DFT results

Within PBEsol, Sn2Ge4SiC (Fmm2) is found to have a longitudinal wave velocity of the polycrystalline aggregate of 5.042 km s⁻¹, a speed of sound (shear waves, polycrystal) of 2.928 km s⁻¹ and a θD^el of 346.5 K.
Within revM11, MnZn3Te4 (P-42m) is found to have a maximum local spin moment of 4.536 Bohr magnetons.
NbSnPtS6 (P3m1) was studied in LDA, where its density of states within about 0.2 eV of the Fermi energy equals 0.269 states/eV per atom.
Within BEEF-vdW, Hf3NbC2N2 (P4mm) is found to have an atomic volume of 11.9 Å³/atom.
Within r2SCAN, corundum V2O3 (-1% biaxial strain in the (10-10) plane) (remark: doubtful) is found to have a strain-induced change in total energy of -0.148 meV/atom and a mean in-plane normal stress in the tension-positive convention of -0.926 GPa.
TaNbMoP3 (R3) was studied in HSE06, where its lowest zone-center optical phonon frequency (negative if imaginary) equals 175.1 cm⁻¹.
Within r2SCAN, Cd3Hg3S4Se2 (P3m1) is found to have an atomic volume of 26.8 Å³/atom.
Na2TiCrTe4 (P2/m) was studied in PBEsol (remark: without LO-TO splitting), where its highest optical phonon frequency at Γ equals 238 cm⁻¹.
Sb2ScAlO6 (R3m) was studied in MACE-MPA-0 (machine-learned potential), where its atomic volume equals 13.6 Å³/atom.
NbZn2Al (P4/mmm) was studied in r2SCAN, where its density of states within about 0.2 eV of the Fermi energy equals 0.216 states/eV per atom and its average electron speed at the Fermi level equals 7.126 10⁵ m/s.
ordered Cs1.5Rb0.5NaSb (P3m1) was studied in LDA, where its effective mass of electrons equals 0.15 mₑ.
Within SCAN, InAlSe3 (C2/m) (at 1.5 GPa) is found to have a theoretical direct band gap of 1.169 eV.
Within r2SCAN, WRhPtNi (I-4m2) is found to have a theoretical bandgap of 0.00 eV.
AlBN2 (Pmn21) was studied in PBEsol (remark: without LO-TO splitting), where its highest optical phonon frequency at Γ equals 994 cm⁻¹.
Within N12-SX, TaCu3 (P4/mmm) is found to have a density of states within about 0.2 eV of the Fermi energy of 0.422 states/eV per atom and an average electron speed at the Fermi level of 7.113 10⁵ m/s.
Within SevenNet-0 (machine-learned potential), ordered Sr0.25Ca0.75S (R-3m) is found to have a bulk modulus K of 56 GPa.
Within r2SCAN, PoTe3Se8 (C2) is found to have a directionally averaged hole effective mass (harmonic mean) of 0.251 mₑ.
Ag2GaBSSe3 (P1) (+1% biaxial strain in the (001) plane) was studied in r2SCAN, where its static dielectric constant equals 10.7.
K4NiSb2S8 (P-1) was studied in HSE06, where its atomic volume equals 29.8 Å³/atom.
Co3MgC (Pm-3m) (on the lattice of Co3ZnC) was studied in PBEsol (remark: without LO-TO splitting), where its highest optical phonon frequency at Γ equals 669 cm⁻¹.
Within LDA, Sc2Cd (P63/mmc) is found to have a formation energy per atom of -0.24 eV/atom.
Within r2SCAN, MgZnTe2 (P-4m2) is found to have a ΔH_mix relative to ZnTe (F-43m) and MgTe (F-43m) of 19.05 meV/atom.
Within EAM (force field), Ni3CuPt2 (C2/m) is found to have an atomic volume of 11.9 Å³/atom.
gamma-Ge3N4 (Fd-3m) (-1.5% uniaxial strain along [111]) was studied in PET-OMat-S (machine-learned potential), where its strain-induced change in total energy equals 3.442 meV/atom and its stress along the uniaxial loading direction (positive for tension) equals -7.218 GPa.